Calculated properties

PbCu2CdTe3S (Cm), (001) surface | r2SCAN+rVV10 | surface energy: 0.4 J/m2
Sc2Ti3Si4(100) slab (P2_1/c, no. 14) | DFT-r2SCAN | surface energy: 1.8 J/m2